Simulation summary

Compound  Space group  System  Method  Result
defect chalcopyrite HgAl2Se4  -  -  HSE06  calculated minimum vertical gap between the valence and conduction bands 2.46 eV
BaSc2Ga2  I4/mmm  (001) surface  PBE  work function 1.98 eV
LiLaSn  F-43m, cubic  (110) surface  PBE  work function 2.73 eV
KLiNb2O4  P-3m1, trigonal  -  r2SCAN  area fraction of the dominant facet family in the Wulff shape 57 %; elongation of the crystal's equilibrium form 1; degree of sphericity of the equilibrium crystal habit 0.76